Computed values

When an O atom (bonded to 1 Ga and 3 Zn; 3.80 Å from the defect) at interstitial H (charge +1; as a hydroxyl; nearest metals Zn at 2.5 Å, Ga at 2.5 Å, Zn at 2.5 Å, Ga at 2.7 Å and Zn at 3.0 Å) in low-density amorphous InGaZnO4 (5.53 g/cm³) is calculated with HSE06 on r2SCAN geometries (remark: such values missed their lab check; a learned potential made the glass), the nuclear quadrupole coupling constant C_Q of ¹⁷O is -3.54 MHz.